## dipalladium silicide (Pd2Si) (#189), substrate-free layer, 0.55 nm thick, parallel to the (0001) plane, 3 atomic layers thick, each surface Pd/Si-terminated and cut 1.75 Å above the underlying Pd/Si layer, T = 300 K, current in the [1-100] direction
RPBE on rescaled r2SCAN geometries results
remark: not checked against measurements
Sharvin conductance per unit width with EF shifted by -0.2 eV: 2.64 G₀/nm
Sharvin conductance per unit width with EF shifted by -0.1 eV: 3.39 G₀/nm
Sharvin conductance per unit width with EF shifted by +0.1 eV: 6.40 G₀/nm
Sharvin conductance per unit width with EF shifted by +0.2 eV: 6.10 G₀/nm

## gas-phase dissociative ionization e⁻ + GaH3(SMe2) → GaH2(SMe2)⁺ + H + 2 e⁻
ωB97M-V//ωB97X-D3(BJ) results
remark: not checked against measurements
0 K thermochemical threshold energy: 9.00 eV

## amorphous Ga-Zn oxide (Ga:Zn = 1:2), H atom (of a hydroxyl; nearest O at 0.970 and 2.01 Å; its O has Zn at 1.93 Å (which has 4 O), Zn at 2.01 Å (4 O)) at interstitial H (charge +1; as a hydroxyl; nearest metals Zn at 2.5 Å, Zn at 2.7 Å, Zn at 2.8 Å, Ga at 2.8 Å and Ga at 3.1 Å)
HSE06 on r2SCAN geometries results
remark: such values missed their lab check, which had only other elements; a learned potential made the glass; includes a lasting rearrangement of the glass
²H NMR quadrupolar coupling parameter C_Q: 0.282 MHz
ηQ: 0.08

## clean (100) surface of TiN, O atom (bonded to C, and to Ti of the surface; O-C 1.23 Å, O-surface Ti 2.11 Å) of intact adsorbed Mo(CO)6, adsorbed at an areal density of 0.86/nm²
r2SCAN ΔSCF on r2SCAN+rVV10 geometries results
remark: its lab check passed, but had no case like this
O 1s core-electron binding energy (CEBE) from EF on a scale anchored to one measured line: 531.80 eV